Computed values

r2SCAN on HSE06 geometries predicts that a pair made of an Al dopant on a Hf site and a Ta dopant on a Hf site (AlHf–TaHf) in ordered Hf0.5Zr0.5O2 (Pc) (polar orthorhombic phase, Hf and Zr in alternate (001) planes, charge -1, spin 1/2, about C1 symmetry, nucleus: Ta with 7 O at 1.97 to 2.34 Å, part of the defect and with the most spin) (remark: transition-metal guests' couplings missed their lab check; the orbital term is left out, and may be large; the isotropic part lacks core polarization; in a test radical the isotropic part was over 25% off the all-electron value) has an anisotropic hf constant b(¹⁸¹Ta) (defined by A∥ = a + 2b) of -61.1 MHz.